First-principles data

formula  system  theory  remark  length of the breaking Sc-Br bond in the transition state [Å]  q_Bader(ads) at the TS [e]  ZPE(TS) − ZPE(reactant state) [eV]
ScBr3* → ScBr2* + Br* on Al/Sc-terminated Al3Sc(111) with 3.4 preadsorbed CH3CH(CH2)CH3 per nm²  in-plane cell area 1.16 nm²  rev-vdW-DF2  the barrier may be too high, as the path starts above the reactants' lowest state; the saddle has no imaginary mode on a rigid slab; the layer rearranges into a higher form than its reference, and a lower one may exist  3.80  -0.38  -0.01